Crystal; Symmetry; Theory; Remark; Result
Y3InO6; R-3; r²SCAN; -; "ε∞ 3.80; ionic dielectric constant 7.76; refraction index 1.95; double refraction 0.020; optical reflectivity at photon energies below Eg 0.104; optical polarizability 16.7 Å³ per formula unit"
Er3NdS6; P21/m; r²SCAN; -; "ε∞ 6.35; ionic dielectric constant 9.13; refraction index 2.52; double refraction 0.041; optical reflectivity at photon energies below Eg 0.187; optical polarizability 35.4 Å³ per formula unit"
C14H8Ag2N8; P-1; HSE; -; "ε∞ 3.29; refraction index 1.81; double refraction 0.557; optical reflectivity at photon energies below Eg 0.084; optical polarizability 35.8 Å³ per formula unit"
VNbO4; P21/c; r2SCAN+U and HSE06; -; "ε∞ 5.94; ionic dielectric constant 47.9; refraction index 2.44; double refraction 0.069; optical reflectivity at photon energies below Eg 0.175; optical polarizability 9.65 Å³ per formula unit"
TiMn3O8; P63mc; HSE; -; "ε∞ 6.27; refraction index 2.50; double refraction 0.305; optical reflectivity at photon energies below Eg 0.184; optical polarizability 19.0 Å³ per formula unit"
In2Cu2SiS6; Cc; r²SCAN; -; "ε∞ 7.32; ionic dielectric constant 4.69; refraction index 2.71; double refraction 0.079; optical reflectivity at photon energies below Eg 0.212; optical polarizability 37.0 Å³ per formula unit"
Mg2ZnN2; I4/mmm; HSE; -; "ε∞ 5.67; refraction index 2.38; double refraction 0.292; optical reflectivity at photon energies below Eg 0.167; optical polarizability 8.63 Å³ per formula unit"
RhMgBi2O6; P21/c; HSE; -; "ε∞ 9.56; refraction index 3.09; double refraction 0.454; optical reflectivity at photon energies below Eg 0.261; optical polarizability 21.6 Å³ per formula unit"
1212-type Cu2PrBa2TlO7; -; r2SCAN and HSE06; has imaginary modes; "ε∞ 5.03; refraction index 2.24; double refraction 0.079; optical reflectivity at photon energies below Eg 0.147; optical polarizability 26.3 Å³ per formula unit; wavenumber of the highest-lying longitudinal polar phonon 606 cm^-1"
CrAlCa2O5; Ima2; HSE; -; "ε∞ 3.56; refraction index 1.89; double refraction 0.084; optical reflectivity at photon energies below Eg 0.094; optical polarizability 11.6 Å³ per formula unit"
Be2Sn2As3P; C2; HSE; -; "ε∞ 10.6; refraction index 3.25; double refraction 0.103; optical reflectivity at photon energies below Eg 0.280; optical polarizability 31.4 Å³ per formula unit"
trigonal dilithium hexafluorozirconate; -; r²SCAN; -; "ε∞ 2.27; ionic dielectric constant 6.79; refraction index 1.51; double refraction 0.009; optical reflectivity at photon energies below Eg 0.041; optical polarizability 6.98 Å³ per formula unit"